According to harmonic transition-state theory on r²SCAN+rVV10//rev-vdW-DF2, the reaction Rh(CH2CHCHCH2)(Cp)* → Rh(Cp)* + CH2CHCHCH2* on Rh(100) (remark: the same calculation in rev-vdW-DF2 missed its lab check on barriers; an adsorbate's ring lies on the surface, and has nearly left its metal; it probably has a faster way to split) has a 200 °C forward rate constant, log10(k/s⁻¹) of 5.8, a 300 °C forward rate constant, log10(k/s⁻¹) of 7.0 and a 400 °C forward rate constant, log10(k/s⁻¹) of 7.9.
According to HSE06-D3(BJ)//r²SCAN+rVV10, the etch step (*Ge)(*Si)(*SiF)GeF + F2(g) → (*Ge)(*SiF)GeF2 + *SiF (F2 breaking the Ge-Si back bond) on Si0.5Ge0.5(100)-(2×1), with one F on each dimer atom (at the Ge that starts bonded to F at 1.75, Si at 2.40, Si at 2.47 and Ge at 2.44 Å, whose 2.40 Å bond breaks, 1.22 nm² cell) (remark: not checked against measurements; one random arrangement of the alloy) has a ΔE (separated reactants → product) of -6.12 eV.
According to r²SCAN, a Ga atom (bonded to 4 O; 2.93 Å from the defect) at an O vacancy holding one H (charge +1; as H on metal; the missing O was bonded to 3 Ga; nearest metals Ga at 1.9 Å, Ga at 2.3 Å, Ga at 2.7 Å, Ga at 2.9 Å and Ga at 2.9 Å) in a-In-Ga-O (cation ratio In:Ga = 1:2) (remark: not checked against measurements; a learned potential made the glass; without the cell's charged background, about 0.2 eV higher per unit of positive charge; with the core hole its sign may differ) has a Ga 1s XPS binding energy shift (initial-state approximation) referenced to the mean of all Ga sites in the defect-free film of 0.04 eV and a ΔE_B(Ga 1s, initial state) with respect to the same site in the defect-free cell of 0.12 eV.
According to r²SCAN, C on Si's site next to a vacancy of N in beta-Si3N4 (P63/m) (on the N site with 3 Si neighbours at a mean 1.73 Å, net spin 1 μB at charge 0 and 0 μB at charge -1, in a metastable form at charge -1) has a configuration coordinate displacement ΔQ for the 0/-1 transition of 2.63 amu^½ Å and a maximum atomic displacement between charge states 0 and -1 of 0.35 Å.
According to RPBE on rescaled rev-vdW-DF2 geometries, Zn in place of one Si atom 1.6 Å below the Ni/Si-terminated NiSi(010) surface (axes b < a < c) (remark: the same calculation in rev-vdW-DF2 missed its lab check on pure metals) has a ΔE_sub (Zn from Zn(s), Si to Si(s)) of 0.82 eV and a seg. energy (ref. like site at depth 5.0 Å, negative favors this site) of 0.14 eV.
According to HSE06 on r²SCAN geometries, an interstitial Ir solute atom in amorphous Si:H with c_H = 10 at.% (defect charge 0, energetically preferred site of each cell, arithmetic mean over cells) (remark: not checked against measurements; a learned potential made the glass; an electronic state is unsure; the glass settled further in some cells) has a solution energy (atomic Ir reference) of -7.69 eV.
At the HSE level, a Hf(Ga)-Li(Ga) pair in β-Ga2O3 (C2/m, monoclinic) (charge +1, spin 1, on the Ga site with 4 O at a mean 1.84 Å and the Ga site with 6 O at a mean 2.00 Å, about C1 symmetry, nucleus: Li with 4 O at 1.82 to 1.94 Å, part of the defect, 1.94 Å from the atom with the most spin) shows an a_iso(⁷Li) of -3.15 MHz, a ⁷Li dipolar hyperfine coupling T (A∥ = a_iso + 2T) of -1.60 MHz, a ⁷Li quadrupolar coupling constant C_Q of 0.17 MHz, an integrated spin magnetization in the atom's Voronoi volume of -0.004 electrons, a site-projected net spin of s character (PAW sphere) of -0.001 electrons and a site-projected net spin of p character (PAW sphere) of -0.002 electrons.
At the r²SCAN level, Cl on Se's site next to Re on W's site in 2H-WSe2 (P63/mmc) (2H polytype, at the measured lattice, charge 0) shows a W Bader charge averaged over 2 atoms located 4.3 Å from the center of the defect of 1.09 e, a Se Bader charge averaged over 2 atoms located 4.7 Å from the center of the defect of -0.53 e and a Bader effective charge of an individual W atom at a distance of 5.3 Å from the defect center of 1.09 e.
According to r²SCAN with HSE06 band edges + a polaron self-interaction correction, Li on Sc's site in ScAl7N8 (Cm) (an ordered alloy) (remark: the host's gap may be too narrow) has a (1−/2−) charge transition level above the VBM of 2.30 eV and a (1−/2−) charge transition level below the CBM of 3.04 eV.
According to r²SCAN with half a core hole, an O atom (neighbours Ga at 1.84 Å (which has 5 O), Ga at 1.85 Å (4 O), In at 2.07 Å (6 O)) in amorphous In-Ga-Zn oxide (In:Ga:Zn = 2:3:1) (defect-free, quenched sample 6, 1 eV broadening, energy scale calibrated to ZnO's measured peak) (remark: such values missed their lab check; a learned potential made the glass) has a photon energy at which the O K-edge absorption cross section first reaches 0.25 Mb of 532.43 eV, a centre of gravity of the oxygen K-edge X-ray absorption spectrum over 528–548 eV of 539.16 eV, an O K-edge XANES peak energy (peak 1 of 2) of 538.5 eV and an O K-edge absorption peak energy (2nd of 2 peaks) of 541.5 eV.
At the ωB97M-V/SMD//B3LYP-D4 level, the cleavage of the Si–Ge bond by HF in water for the SiH2(GeH3)-GeH3 cluster model of SiGe (1 extra explicit H2O, 1 M etchant, associative mechanism) (remark: this method missed its lab check; a structure keeps a stray imaginary mode) shows a Gibbs energy ΔG of the post-reactive complex relative to the reactants at infinite separation (25 °C) of -49.2 kJ mol⁻¹.
At the ωB97M-V/C-PCM//B3LYP-D4 level, the Ti–O scission reaction between HF and a water-solvated titanium silicate cluster (TiF3-OSi(OH)3) (3 added explicit waters, c(etchant) = 1 mol/L, via initial addition of the new group to the metal) (remark: this method missed its lab check; includes the metal's uptake of water; the metal may hold too few waters; forms with a further bridge, which can be much lower, were left out) shows a G(reactant complex) − G(separated reactants) at 25 °C of -40.6 kJ mol⁻¹, a Gibbs energy of activation for TS1 measured from the separated reactants (Ti-F formation and H transfer, 25 °C) of -12.6 kJ mol⁻¹, a relative Gibbs energy of intermediate 1 (bond intact, new group other than H2O on the metal center, 25 °C, separated reactants = 0) of -42.5 kJ mol⁻¹, a second-intermediate free energy referenced to the free reactants (bond not yet broken, entering group other than water bonded to the metal, 25 °C) of -61.3 kJ mol⁻¹, a free energy of the third transition state (Ti-O bond breaking) with respect to the isolated reactants at 25 °C of -14.8 kJ mol⁻¹ and a Gibbs energy ΔG of the post-reactive complex relative to the reactants at infinite separation (25 °C) of -57.7 kJ mol⁻¹.
According to ωB97M-V//ωB97X-D3(BJ), gaseous Zr(OMe)3(OSiMe3) (name: trimethoxo(trimethylsiloxo)zirconium) (remark: not checked against measurements) has a vertical ionisation energy (VIE) of 9.69 eV and a first adiabatic ionization energy of 8.78 eV.
According to rev-vdW-DF2, inward migration of N at the NiAl(100) surface with Al termination (most weakly bound atom of a 10.6 atoms/nm² N adlayer (7 per cell), the rest remaining adsorbed, from its most stable subsurface site within 2.15 Å of the surface to its most stable site at a depth of 2.15–4.3 Å) (remark: not checked against measurements; metastable, as a structure with another adatom moved lies lower; not the effective barrier, as the route passes a lower minimum that would trap the atom) has an energy of the saddle point relative to the starting site, without zero-point energy of 3.33 eV.
At the r²SCAN + harmonic transition-state theory level, Br migration by the interstitial mechanism in MoN (Pnma) (at rest Br takes a site of N and pushes that atom out, in the fastest direction, along [010], under 1 bar each of HBr and H2, as if the solution stayed dilute and no compound formed) (remark: not checked against measurements; the defect's cell may have distorted, which slightly raises its energy; the small cell strains the interstitial, raising its energy; the small cell strains the saddle, raising its energy; the barrier along one axis is at rougher settings; one hop wasn't confirmed by a DFT saddle, so a barrier may be higher; a lower path may have been missed) shows a log10 permeability in atoms/(m·s) at 100 °C of -163.8, a log10 permeability in atoms/(m·s) at 400 °C of -83.6 and a log10 permeability in atoms/(m·s) at 800 °C of -46.4.
At the PBEsol on rescaled r²SCAN geometries level, N at a vacancy trap on the W sublattice of WC (P-6m2, hexagonal) (N adjacent to 5 W and 1 C, with off-site displacement of host C) (remark: not checked against measurements) shows a vacancy trapping energy of interstitial nitrogen neglecting zero-point energy (positive when trapping is favorable) of 4.61 eV and a N–vacancy binding energy (relative to interstitial N, positive for attraction, with r2SCAN ZPE correction) of 4.67 eV.